DFT results

crystal; system; functional; remark; quadrupole coupling constant C_Q of ¹¹⁵In [MHz]; electric field gradient asymmetry parameter
amorphous indium zinc oxide with an atomic In:Zn ratio of 2:1; In atom (bonded to 6 O at 2.07 to 2.42 Å), quenched structure 8, no defects; r2SCAN meta-GGA; "such values missed their lab check, which had only other elements; a learned potential made the glass"; 166; 0.77